pyridine adsorbed on bare RuAl(110) (not dissociated, surface concentration 1.00E14 cm-2) was studied in r²SCAN+rVV10, where its largest change in C–C bond distance upon adsorption equals 0.083 angstrom and its largest change in C-H bond length on adsorption equals 0.047 angstrom.